Simulation summary

With DFT-HSE06, we obtain for Mg4ZnCdS6 (C2, monoclinic) a calculated band gap of 2.36 eV.
Calculations on CH7N7O4 (Pc, monoclinic) (+0.75% (001) biaxial strain) with r2SCAN+D3(BJ) (remark: doubtful) yield a mean electron effective mass of 6.96 m_e.
Calculations on ZrVN2 (P3m1) (-1% biaxial strain in the (0001) plane) with DFT-r2SCAN yield a volume of 10.3 Å³/atom.
Calculations on Tl3AsTe3 (R3m, rhombohedral) with DFT-HSE06 yield a calculated band gap of 0.16 eV.
Calculations on TlAlPo2 (I4/mcm) (+4.5% biaxial strain in the (001) plane, other dimensions held) with DFT-r2SCAN yield a median energy of the optical transitions of 3.268 eV, an energy relative to the unstrained cell of 18.55 meV/atom and a mean in-plane stress, positive in tension of 1.759 GPa.
Calculations on MgCdHgS3 (C222_1, orthorhombic) with DFT-PBEsol yield a mean electron effective mass of 0.14 m_e.
Calculations on WMo2Se6 (P-6m2) (-3% biaxial strain in the (0001) plane) with HSE06+D3 yield a strain normal to the (0001) plane of 1.076 %.
Calculations on As2STe2 (P2/m) with DFT (LDA) yield a volume of 24.2 Å³/atom.
With RPA@r2SCAN, we obtain for Mo4GeC2P (P-6m2) a formation energy of -0.14 eV/atom.
Calculations on bcc Ag (+3.6% strain along [001], no Poisson relaxation) with optB88-vdW yield a density of states within about 0.2 eV of the Fermi level of 0.282 states/eV per atom and a mean Fermi velocity of 13.96 10⁵ m/s.
Calculations on alpha-AgAlO2 with DFT-HSE06 yield a calculated smallest direct gap of 4.199 eV.
Calculations on Sr2ZrPt3Sb4 (P-4m2) (+2.4% biaxial strain in the (001) plane) with LDA+SOC yield a volume of 23.6 Å³/atom.
Calculations on Hg3ZnS2Te2 (P3m1) (on the lattice of Cd3ZnS2Te2) with DFT-PBEsol yield a mean distance to the nearest neighbour of 2.516 Å and a mean distance from the Hg site to its 4 nearest neighbours of 2.649 Å.
With r2SCAN+D3(BJ), we obtain for SiBr4 (I-43m, cubic) a hole mass (harmonic mean over directions) of 1.618 m_e.
Calculations on Mn3Ta5 (P4/mmm, tetragonal) with r2SCAN-L (remark: doubtful) yield an extinction coefficient at 589 nm of 4.031.
With DFT-PBEsol, we obtain for ZrGeSiN4 (Imma, orthorhombic) (+1% (001) biaxial strain, out-of-plane dimension fixed) a mean electron effective mass of 0.36 m_e.
With DFT-r2SCAN, we obtain for Ba2CoNi3P8 (P-4m2, tetragonal) a volume of 17.4 Å³/atom.
Calculations on WMoSSe3 (Pm, monoclinic) (uniaxial strain ε = -0.8% along [010]) with PBE0@PBE yield a calculated smallest direct gap of 2.389 eV.
Calculations on MgPt2 (Fd-3m, cubic) with DFT-r2SCAN yield a formation energy of -0.58 eV/atom.
With MACE-MPA-0 (machine-learned potential), we obtain for Sr2CaGa2As4 (C2/m, monoclinic) (-1.2% (001) biaxial strain) a volume of 25.3 Å³/atom.
Calculations on Na3PSe4 (Pmn2_1, orthorhombic) with DFT-PBEsol yield a hole mass (harmonic mean over directions) of 1.867 m_e.
Calculations on NdRh6Ge4 (P-6m2, hexagonal) (at 16 GPa) with LAK (remark: doubtful) yield a refractive index at 589 nm of 3.482 and an extinction coefficient at 589 nm of 3.033.
Calculations on AgCrF5 (Immm, orthorhombic) (ferromagnetically ordered) with DFT-r2SCAN yield a spin polarisation near the Fermi level of 83.05 % and a largest spin moment on one atom of 2.225 μB.
With MS-PBEl, we obtain for La2Cu6In (P-3m1) (on the lattice of La2Cu6Al) a density of states within about 0.2 eV of the Fermi level of 0.518 states/eV per atom.
With SevenNet-0+D3(BJ) (machine-learned potential), we obtain for Rb2PbSb2 (Ibam, orthorhombic) a lowest optical phonon at the zone centre (negative if imaginary) of 31.45 cm⁻¹.
With EAM (force field), we obtain for TaPd (Pm-3m, cubic) an energy relative to the P4/nmm structure of 180.8 meV/atom.
Calculations on TaN (P-62m) (+1% uniaxial strain along [1-100]) with DFT-HSE06 (remark: doubtful: the average over energy may be far from the value at the Fermi level itself, and can even change the other way) yield a density of states within about 0.2 eV of the Fermi level of 0.065 states/eV per atom.
With PET-MAD-S 1.6 (machine-learned potential), we obtain for Li2ZnBr2I2 (P1, triclinic) a volume of 30.9 Å³/atom.
Experiment gives BaTiO3 (tetragonal, P4mm) a smallest direct gap of 3.05 eV (single crystal, 298 K, from k^2 extrapolation, optical absorption edge). Calculations on orthorhombic BaTiO3 with DD-RSH-CAM yield a calculated smallest direct gap of 5.316 eV.
Calculations on Ti5Co4Al (P4/mmm, tetragonal) (-2% (110) biaxial strain) with DFT-PBEsol (remark: doubtful) yield a density of states within about 0.2 eV of the Fermi level of 1.074 states/eV per atom, a spin polarisation near the Fermi level of 5.65 % and an energy relative to the unstrained cell of 8.611 meV/atom.
Calculations on ScGe2 (Cmcm, orthorhombic) with DFT-r2SCAN yield a longest distance from Sc to its first shell of neighbours of 3.074 Å.
Calculations on Hf3InO (Cmcm) with EV93 yield a density of states within about 0.2 eV of the Fermi level of 0.446 states/eV per atom.